Simulation summary

[DFT-HSE06] Nb-Co-Cu compound NbCo₂Cu [Fm3̄m, No. 225] (remark: doubtful: a missing or small moment may come from starting with too little spin, or none): bulk modulus B = 228 GPa
[DFT-PBEsol] indium scandium oxide (In₃ScO₆) [R3̄, No. 148]: bulk modulus B = 161 GPa
[rVV10] ordered Zr₀.₇₅Ti₀.₂₅Se₀.₅Te₁.₅ [P2/m, No. 10]: bulk modulus B = 30 GPa
[DFT-PBEsol] Ba2SnPbO6 [R3]: bulk modulus B = 94 GPa
[DFT-PBEsol] AuGaS2 [R-3m]: bulk modulus B = 81 GPa
[HSEsol] Cd₃Ba₃SbAs₂H₃ [R3, No. 146]: bulk modulus B = 45 GPa
[AM05] NaHTe [P21/m]: bulk modulus B = 14 GPa
[Stillinger-Weber (force field)] ordered Cd₀.₂Hg₀.₂Zn₀.₆Te [R3m, No. 160]: bulk modulus B = 49 GPa
[DFT-PBEsol] Hf-Zr-Pt-Zn compound HfZr₂Pt₃Zn₃ [Amm2, No. 38]: bulk modulus B = 164 GPa
[DFT-PBEsol] Ag-Cu-Al compound Ag₃CuAl₂ [P3m1, No. 156]: bulk modulus B = 111 GPa
[DFT-PBEsol] ScW5 [Cmmm]: bulk modulus B = 250 GPa
[PET-MAD-S 1.6 (machine-learned potential)] ordered Mg₀.₂Cd₀.₂Zn₀.₆O [Imm2, No. 44]: bulk modulus B = 133 GPa